Computed values

AlAs₅Ga₅P (space group P3m1) by PET-OMat-S (machine-learned potential) (remark: without LO-TO splitting) => highest Γ-point phonon frequency 360 1/cm
Cu₂Lu₂S₃Se₃Sr₂ (space group Cm) by optB88-vdW (remark: doubtful: it includes the strain energy of another functional's geometry) => enthalpy of formation -1.74 eV atom⁻¹
O₈P₂SnSr (space group C2/m) by GGA-PBEsol => enthalpy of formation -2.43 eV atom⁻¹
As₂SSe₂ (space group C2/m) by rVV10 => V/N 24.4 Å3/atom
AlB3N3As (space group R3m) by GFN1-xTB (tight binding) => V/N 9.1 Å3/atom
AgGaSSe (space group I2₁2₁2₁) by DFT-LDA => V/N 22.0 Å3/atom
hafnium cobalt nickel silicide (HfCoNiSi₃) (space group R3m), at a pressure of 2 GPa by r2SCAN-L => density of electronic states g(E) within roughly 0.2 eV on either side of the Fermi level 0.330 states/eV per atom
RuCoAl (space group Cmcm), +0.8% biaxial strain in the (001) plane by optB88-vdW => net magnetic moment μ 0.68 μB per atom
Co3Ag3O4 (space group R-3m) by GGA-PBEsol (remark: not the ground state) => net magnetic moment μ 0.59 μB per atom
Au₂MgO₄Si (space group C2/m) by r2SCAN+D3(BJ) (remark: without LO-TO splitting) => highest Γ-point phonon frequency 750 1/cm
Zr-Pd compound ZrPd (space group P4/nmm), in the unit cell of TaPd by AM05 => density of electronic states g(E) within roughly 0.2 eV on either side of the Fermi level 0.787 states/eV per atom
As₇Ga₈P (space group R3m) by HSE => calculated minimum vertical band gap 1.495 eV